At the r2SCAN meta-GGA level, one impact of a neutral 25 eV Ar atom on clean Si(100)-p(2×2) (buckled dimers) + 13.5 F/nm² (incident along the normal, on a line that passes 0.72 Å from F 1.0 Å above the top and 1.81 Å from Si 0.2 Å below the top, slab at 0 K, at the moment of the greatest force on the projectile) (remark: not checked against measurements; one trajectory, not a mean) shows a potential energy referenced to the undisturbed surface and a distant projectile of 8.69 eV.
At the RPBE on r²SCAN geometries level, one impact of a neutral 14.3 eV Xe atom on clean Pt(111) surface (incidence angle 45° from the surface normal, impact parameters 1.59 and 1.69 Å to two top-layer Pt atoms, slab at 0 K, at peak force on the projectile) (remark: not checked against measurements; one trajectory, not a mean) shows a potential energy referenced to the undisturbed surface and a distant projectile of 5.39 eV.
According to PBEsol on r²SCAN geometries, one impact of a neutral 8 eV He atom on clean W(100) surface (incident along the normal, on a line that passes 0.81 Å from W at the top and 1.67 Å from W 1.5 Å below the top, slab at 0 K, at the moment of the greatest force on the projectile) (remark: not checked against measurements; one trajectory, not a mean) has a potential energy referenced to the undisturbed surface and a distant projectile of 5.46 eV.
At the r²SCAN+rVV10 on r²SCAN geometries level, one impact of a neutral 5 eV Ar atom on graphite(0001) (incident at 45° from the normal, on a line that passes 1.90 Å from C at the top and 1.47 Å from C at the top, slab at 0 K, at the moment of the greatest force on the projectile) (remark: not checked against measurements; one trajectory, not a mean) shows a potential energy referenced to the undisturbed surface and a distant projectile of 1.64 eV.
According to RPBE on r²SCAN geometries, one impact of a neutral 50 eV Ar atom on monoclinic HfO2(-111) after fluorination to a coverage of 18.3 F/nm² (incident along the normal, aimed at a point 0.1 Å from the middle of the widest gap between the top atoms, on a line that passes 1.73 Å from F 1.0 Å above the top and 1.85 Å from F 0.3 Å above the top, slab at 0 K, at the moment of the greatest force on the projectile) (remark: not checked against measurements; one trajectory, not a mean) has a potential energy referenced to the undisturbed surface and a distant projectile of 37.27 eV.